DFT results

We ran r2SCAN+rVV10 on non-crystalline Al₂O₃–BaO–ZnO–SiO₂ (22 mol% Al₂O₃, 30.5 mol% BaO, 30.5 mol% ZnO, 17.1 mol% SiO₂) (remark: a learned potential made the glass) and found that its density is 4.140 g/cm³, its Young's modulus is 70.6 GPa, its mean coordination of the cations is 4.84, its mean bond length is 2.173 Å and its formation energy is -2.85 eV/atom.
We ran a learned potential on non-crystalline Al₂O₃–Y₂O₃–La₂O₃–SiO₂ (34.9 mol% Al₂O₃, 32.1 mol% Y₂O₃, 16.5 mol% La₂O₃, 16.5 mol% SiO₂) and found that its density is 4.474 g/cm³, its number density is 73.22 atoms/nm³ and its mean coordination of the cations is 5.555.